First-principles data

compound  space group  system  experimental value  theory  remark  surface energy per unit area [J/m^2]
NaBiO2  C2/c  (001) surface, 9.6 Å film  -  LAK  doubtful: it includes the strain energy of another functional's geometry  0.44
monoclinic RuNiGe$_{2}$ (100)  P2$_{1}$, monoclinic  4.8-Å-thick slab  -  DFT-PBE  -  1.32
monoclinic Pd$_{2}$Ni$_{3}$ (001)  C2/m, monoclinic  5.5-Å-thick slab  -  SevenNet-l3i5 (machine-learned potential)  -  2.02
hexagonal tripotassium phosphide (K$_{3}$P)  P6$_{3}$/mmc, hexagonal  (0001) surface plane, 5.1-Å-thick slab  -  revPBE+D3(BJ)  doubtful: it includes the strain energy of another functional's geometry  0.35
rutile titanium(IV) oxide (100)  P4$_{2}$/mnm, tetragonal  6.9-Å-thick slab  TiO2 (rutile, P42/mnm): mean surface energy 2.2 J/m² (anhydrous surface)  DFT (LDA)  doubtful: it includes the strain energy of another functional's geometry  1.22
tetragonal Cu$_{3}$Se$_{2}$ (100)  P$\bar{4}$2$_{1}$m, tetragonal  6.4-Å-thick slab  -  optB88-vdW  doubtful: it includes the strain energy of another functional's geometry  1.09
orthorhombic ScNbSi$_{2}$ (100)  Pmn2$_{1}$, orthorhombic  3.7-Å-thick slab  -  PET-OMat-S (machine-learned potential)  -  1.69
trigonal InGaAlAs$_{3}$ (11$\bar{2}$0)  P3m1, trigonal  8.2-Å-thick slab  -  MS2  doubtful: it includes the strain energy of another functional's geometry  0.65
Al4P3As  R3m  (11-20) surface, 5.9 Å film  -  DFT-PBE  -  0.89
orthorhombic InGaAsP (010)  Pmc2$_{1}$, orthorhombic  7.2-Å-thick slab  -  PW91  doubtful: it includes the strain energy of another functional's geometry  0.46
orthorhombic Ge$_{2}$N$_{2}$O (010)  Cmc2$_{1}$, orthorhombic  5.8-Å-thick slab  -  RPBE  doubtful: it includes the strain energy of another functional's geometry  1.28
rutile vanadium(IV) oxide (001)  P4$_{2}$/mnm, tetragonal  7.0-Å-thick slab  -  SevenNet-0 (machine-learned potential)  -  1.22
tetragonal CuBS$_{2}$ (110)  I$\bar{4}$2d, tetragonal  5.3-Å-thick slab  -  PET-OMAD-S (machine-learned potential)  -  0.41
ScInN2  R-3m  (10-10) surface, 5.6 Å film  -  PW91  doubtful: it includes the strain energy of another functional's geometry  2.36
orthorhombic molybdenum diphosphide (MoP$_{2}$)  Cmc2$_{1}$, orthorhombic  (010) surface plane, 22.3-Å-thick slab  -  DFT-PBE  doubtful: it includes the strain energy of another functional's geometry  1.28
B2 HfRu (110)  -  4.5-Å-thick slab  -  PET-MAD-S 1.6 (machine-learned potential)  -  2.45
orthorhombic TiNbSi$_{4}$ (110)  F222, orthorhombic  4.1-Å-thick slab  -  DFT-PBEsol  -  2.17
monoclinic VNbSe$_{4}$ (001)  P2$_{1}$/c, monoclinic  11.5-Å-thick slab  -  DFT-r2SCAN  doubtful: it includes the strain energy of another functional's geometry  0.68
orthorhombic GeSiC (010)  Imm2, orthorhombic  6.9-Å-thick slab  -  PET-OMat-S (machine-learned potential)  -  1.42
gallium mononitride (GaN)  -  (10$\bar{1}$0) surface plane, 8.3-Å-thick slab  -  DFT-PBE  doubtful: it includes the strain energy of another functional's geometry  1.69
tetragonal Hf$_{3}$C$_{2}$N (110)  I4/mmm, tetragonal  6.9-Å-thick slab  -  DFT-r2SCAN  doubtful: it includes the strain energy of another functional's geometry  1.79
trigonal HgZnSe$_{2}$ (11$\bar{2}$0)  P3m1, trigonal  8.5-Å-thick slab  -  DFT-PBE  -  0.12
rhombohedral lithium metaantimonate (LiSbO$_{3}$)  R$\bar{3}$, rhombohedral  (11$\bar{2}$0) surface plane, 7.8-Å-thick slab  -  r2SCAN+D3(BJ)  -  1.65
rhombohedral B$_{2}$NP (11$\bar{2}$0)  R3m, rhombohedral  7.2-Å-thick slab  -  rVV10  doubtful: it includes the strain energy of another functional's geometry  0.70
monoclinic InScAl$_{2}$O$_{6}$ (010)  P2$_{1}$/c, monoclinic  10.3-Å-thick slab  -  r2SCAN+rVV10  -  1.22
trigonal Na$_{2}$MnN$_{2}$ (11$\bar{2}$0)  P$\bar{3}$m1, trigonal  4.5-Å-thick slab  -  DFT-PBEsol  -  0.20
Be3Cu  C2/m  (001) surface, 19.3 Å film  -  DFT (LDA)  -  2.43
cadmium(II) telluride (CdTe)  -  (110) surface plane, 11.6-Å-thick slab  -  PET-OMAD-S (machine-learned potential)  -  0.26
monoclinic CaSc$_{2}$ZrO$_{6}$ (010)  P2$_{1}$/c, monoclinic  7.7-Å-thick slab  -  DFT-PBEsol  -  0.88
zircon (ZrSiO$_{4}$)  -  (110) surface plane, 4.7-Å-thick slab  -  SevenNet-0 (machine-learned potential)  -  1.12
rhombohedral NiMn (10$\bar{1}$0)  R$\bar{3}$m, rhombohedral  7.7-Å-thick slab  -  DFT-PBE  doubtful: it includes the strain energy of another functional's geometry  3.13
monoclinic Na$_{2}$LaLuS$_{4}$ (010)  C2/m, monoclinic  6.1-Å-thick slab  -  DFT-PBE  -  0.82